| crystal | system | method | remark | result |
|---|---|---|---|---|
| otherwise clean Si(001)-2×1 | reaction SiH3* → SiH2* + H* (decomposition of an adsorbed fragment; the group's H moves to a surface Si atom that is bonded to its site, and its Si atom bonds to a surface Si atom that is bonded to its site) at neighbouring atoms of two dimers in one row (Si-SiH3 and Si-H), 2.36 nm² cell | transition-state theory on rev-vdW-DF2//r²SCAN+rVV10 | r2SCAN+rVV10 missed its lab check on barriers; a state with two lone dangling bonds may have a lower, spin-polarized form | log10 of the rate constant in s⁻¹ at 400 °C 8.8; log10 of the rate constant in s⁻¹ at 600 °C 9.6; log10 of the rate constant in s⁻¹ at 800 °C 10.0; log10 of the rate constant in s⁻¹ at 1000 °C 10.3 |
| hydroxylated α-cristobalite SiO₂(101) with 4.9 single silanols per nm² | reaction O-SiMe2(NMe2)* + H2O2 → O-SiMe(NMe2)(OMe)* + H2O (oxidant's insertion; following O-H* + SiMe2(NMe2)2 → O-SiMe2(NMe2)* + HNMe2; the grafted Si is bonded to one O of the surface), 1.63 nm² cell | transition-state theory on r²SCAN+rVV10 | not checked against measurements; a structure isn't fully relaxed | lg(k/s⁻¹), adsorbed state → TS, at 300 °C -3.2; lg(k/s⁻¹), adsorbed state → TS, at 400 °C -0.8 |
| H-covered pseudomorphic Si₀.₅Ge₀.₅(001)-2×1 with the in-plane lattice of Si, film strain −2.0% | reaction H* + H* → H2(g) (recombinative desorption) at the two atoms of one dimer (Ge-H and Ge-H), 2.36 nm² cell | transition-state theory on RPBE//r²SCAN+rVV10 | r2SCAN+rVV10 missed its lab check on barriers; a higher saddle may lie on the way; one random arrangement of the alloy; other bonds change too; the surface rearranged as it relaxed | log10 of the rate constant in s⁻¹ at 400 °C -0.8; log10 of the rate constant in s⁻¹ at 600 °C 2.5; log10 of the rate constant in s⁻¹ at 800 °C 4.6; log10 of the rate constant in s⁻¹ at 1000 °C 6.1 |